DFT results

Al2O3 on As-terminated In0.5Ga0.5As(001), As dangling bond (backed by one Al, one Ga and one In) with added OH (charge 0; 0.6 Å into the In0.5Ga0.5As from the interface; nearest its centre are O at 0.6 Å, H at 1.1 Å and As at 1.5 Å) in a stack
functional: PBEsol on HSE06 geometries
remark: atoms' shifts narrowly missed their lab check; one small model of the interface; the alloy is an ordered stand-in
defect-induced initial-state As 3d core-level shift for one atom 1.5 Å from the defect center: 0.56 eV
defect-induced initial-state Al 2p core-level shift for one atom 2.2 Å from the defect center: -0.12 eV
defect-induced initial-state Ga 2p core-level shift for one atom 2.6 Å from the defect center: 0.03 eV
defect-induced initial-state O 1s core-level shift for one atom 2.9 Å from the defect center: 0.00 eV
defect-induced initial-state O 1s core-level shift for one atom 3.0 Å from the defect center: -0.02 eV
defect-induced initial-state O 1s core-level shift for one atom 3.4 Å from the defect center: -0.12 eV